Calculations on iron cobalt nickel boride (FeCo2NiB4) (space group Amm2, No. 38) with PET-OMat-S (machine-learned potential) yield a bulk modulus K of 279 GPa. With LAK, we obtain for beta-tin silicon (remark: without LO-TO splitting) a highest Γ-point phonon frequency of 341 cm-1. When Si (diamond, Fd-3m) is measured, the highest zone-centre phonon is 519.5 cm⁻¹ (Raman). With DFT (LDA), we obtain for ordered Sn0.5Si0.5O2 (space group C2, No. 5) (+1% (010) biaxial strain) an average volume per atom of 18 Å3/atom. Calculations on Fe2PtPd3Ni2 intermetallic (space group Amm2, No. 38) with EAM (force field) yield a frequency of the lowest Γ-point optical mode (negative values denote imaginary frequencies) of 74.66 cm-1. Calculations on ordered Cd0.5Zn0.5Ga2O4 (space group F-43m, No. 216) (under uniaxial strain of +2.4% in the [110] direction) with SCAN yield a conduction-band effective mass of 0.24 m_0. With rev-vdW-DF2, we obtain for HfN (space group Fm-3m) (on the lattice of NbN) a density of states within about 0.2 eV of the Fermi energy of 0.284 states/eV per atom and an average Fermi velocity of 11.48 10⁵ m/s. Calculations on hafnium tungsten oxide (HfWO5) (space group Pmn21, No. 31) (under biaxial strain of +1% in the (010) plane, other dimensions fixed) with DFT (LDA) yield an average nearest-neighbour interatomic distance of 1.893 Å, a minimum first-shell coordination distance d_min of W of 1.783 Å and a longest W–X distance (X = first-shell neighbor) of 2.081 Å. Calculations on ordered CuI0.25Cl0.75 (space group P-43m, No. 215) with DFT-r2SCAN yield an average volume per atom of 21 Å3/atom. Calculations on ordered Sc0.5In0.5N (space group R-3m, No. 166) with SevenNet-l3i5 (machine-learned potential) yield an average volume per atom of 12 Å3/atom. Calculations on zirconium tungsten carbide (ZrWC) (space group P3m1, No. 156) (-2.25% (11-20) biaxial strain) with DFT-PBE yield a density of states within about 0.2 eV of the Fermi energy of 0.549 states/eV per atom, an average Fermi velocity of 2.309 10⁵ m/s, an energy relative to the unstrained structure of 20.86 meV atom⁻¹ and an avg. in-plane stress (+ = tension) of -10.23 GPa. Calculations on ordered Mg0.4Zn0.6O (space group R3m, No. 160) with rigid-ion Morse (force field) (remark: without LO-TO splitting) yield a highest Γ-point phonon frequency of 710 cm-1. Calculations on ordered Ge0.5Si0.5O2 (space group P21212, No. 18) (at 4 GPa) with DFT-PBE yield an average volume per atom of 9 Å3/atom. Calculations on Rb5AuSe3 (space group P-62m) with DFT-PBE yield a mass per unit volume of 3.717 g/cm³, an average nearest-neighbour interatomic distance of 3.089 Å, a lattice parameter a of 9.295 Å, a c of 5.143 Å and an average distance from the Au site to its 3 nearest neighbors of 2.644 Å. With DFT-PBEsol, we obtain for CsCl-type LiAg (space group Pm-3m, No. 221) (remark: doubtful) an average Fermi velocity of 9.955 10⁵ m/s. With DFT-PBEsol, we obtain for L12 NbRu3 (space group Pm-3m, No. 221) an elastic stiffness constant C44 of 187.5 GPa, a ν_H of 0.294, a longitudinal wave speed c_L in a polycrystal of 6.505 km/s, a S-wave velocity of the polycrystalline material of 3.516 km/s and a Debye temperature derived from elastic moduli of 481.8 K. Calculations on magnesium tin zinc selenide (Mg6SnZnSe8) (space group C2/m, No. 12) (-3% (001) biaxial strain) with DFT-PBE yield a computed minimum vertical band gap of 1.321 eV.